[rigid-ion Morse (force field)] Ge3SiO8 (C2/m), -2.4% uniaxial strain along [100]: energy difference ΔE with respect to the unstrained lattice = 5.823 meV per atom, axial stress under uniaxial loading (tensile positive) = -8.520 GPa
[HSE06@PBE] GeZnSSe (P-6m2): theoretical band gap Eg = 1.18 eV